Simulation summary

[r2SCAN+rVV10] BiZnO2I in P4mm: energy of formation = -1.25 eV per atom
[DFT-r2SCAN] spinel Sc2ZnS4: density = 3.26 g/cm³, energy above competing phases = 3 meV/atom, cohesive energy = 4.90 eV/atom
[DFT-HSE06] MoCuKS4 in I-4: calculated least direct gap = 2.37 eV
[DFT-r2SCAN] ZrTaOs2 in Pm-3m: volume = 16.7 Å³ per atom
[r2SCANh] WPb2SrO6 in I4/m: energy of formation = -2.04 eV per atom
[DFT-PBE] WOsB4 in Pmma: shear modulus = 256.8 GPa, Young's modulus = 610 GPa
[r2SCAN+U] CsLi2MnO4 in R3m (remark: the magnetic order is undecided): net moment = 0.00 μB per atom
[r2SCAN+U+rVV10] CsFeTiO4 in F-43m: density = 3.31 g/cm³